First-principles data

A substitutional germanium impurity at the nitrogen site (Ge_N) in alpha-gallium nitride (energetically preferred configuration in each charge state) was studied in HSE06 (remark: not checked against measurements), where its defect relaxation volume in charge state -1 at EF = E_VBM equals 19.6 Å^3, its Ω_rel for q = -1 with EF at the conduction-band minimum equals 13.4 Å^3, its linear strain dependence of the formation energy under in-plane biaxial tension on (001), defect charge -1, Fermi level pinned at the valence band edge equals -334 meV/% and its formation energy change per unit tensile strain under [100] uniaxial stress, q = -1, EF at the valence band maximum equals -114 meV/%.

C on O's site next to Zn on Ga's site in beta-Ga2O3 in C2/m (charge +3, at a 4-fold site of Ga and a 3-fold site of O, C1 symmetry) was studied in HSE06 at r2SCAN's lattice, where its ⟨d(C–O)⟩ over 3 O neighbors of the defect C equals 1.282 angstrom.

Within r2SCAN-D4/SMD//B3LYP-D4, the aqueous cleavage of the Si-N bond of Si(OH)2-NH in the ring Si(OH)2NH(SiH2NH) (a cluster model of silicon nitride) by F⁻ (3 additional explicit water molecules, 1 M etchant, associative mechanism) (remark: this method missed its lab check) is found to have a G_rel of the reactant complex (RC) at 25 °C, with the infinitely separated reactants set to zero of 13.4 kJ/mol, a G_rel of the 1st TS (forming Si–F bond, 25 °C, zero at separated reactants) of 29.9 kJ/mol, a G(adduct intermediate) − G(separated reactants) at 25 °C of 6.4 kJ/mol, a Gibbs free energy of TS2 (Si–N bond cleavage with 2 H transfers) relative to the separated reactants at 25 °C of 2.0 kJ/mol and a Gibbs free energy change from the separated reactants to the product complex at 25 °C of -79.2 kJ/mol.

the gas-phase electron-impact dissociative ionization MoOClI + e⁻ → I⁺ + MoOCl + 2e⁻ was studied in B2GP-PLYP-D3(BJ)//ωB97X-D3(BJ) (remark: not checked against measurements; includes a large, rough spin-orbit shift), where its minimum energy thermochemically required for the reaction at 0 K equals 13.50 eV.

Within r2SCAN+rVV10, the Mo2 cluster on a (0001)-oriented α-Al2O3 substrate fluorinated to a surface density of 15.3 bridging F/nm² (lowest-energy structure found, unreacted with the surface) (remark: this method missed its lab check) is found to have a cluster binding energy per atom vs. separated adatoms on the surface (positive = bound) of 1.28 eV, an energy to remove one atom from the cluster as an isolated adatom of 2.55 eV, a formation energy per atom relative to the bulk metal of 4.56 eV and an Eb/n relative to isolated gas-phase atoms (positive = bound) of 1.42 eV.

the H3PO4 + SiH2(OH)(SiH3) reaction yielding H2O + P(O)(OH)2(OSiH2SiH3) in water (1 M in pure H2O, no dissociation, no explicit solvent waters) was studied in ωB97M-V/SMD//B3LYP-D4 (remark: checked against only a few measurements), where its free energy of reaction ΔGr (T = 25 °C) equals 2.4 kJ/mol and its electronic energy change of the reaction equals -16.3 kJ/mol.

the 2-cation-layer free-standing (0001) slab of hexagonal wurtzite ZnO (P63mc) (2×2 in-plane supercell, A = 36 Å², 2 OH⁻ added to the positive termination and an equal number of H⁺ to the negative one) was studied in HSE06 on r2SCAN+rVV10 geometries (remark: not checked against measurements; sensitive to the arrangement of H; the k-mesh can miss a band edge), where its bulk-referenced electron affinity (positive polarization face) equals 2.51 eV and its bulk-referenced electron affinity (negative polarization face) equals 3.59 eV.

Within r2SCAN ΔSCF, an In atom (neighbours O at 2.12, 2.19, 2.20, 2.21 and 2.26 Å; H at 2.06 Å; nearest metal In at 3.22 Å; 2.06 Å from the defect) at interstitial H (charge -1; as H on metal; nearest metals In at 2.1 Å, In at 2.1 Å, Zn at 2.7 Å, Ga at 2.7 Å and In at 2.7 Å) in amorphous InGaZnO4 (remark: not checked against measurements; a learned potential made the glass; usually not the lowest form at this charge; without the cell's charged background, about 0.2 eV higher per unit of positive charge) is found to have an In 3d core-level binding energy shift relative to the In average in the defect-free film of 0.13 eV.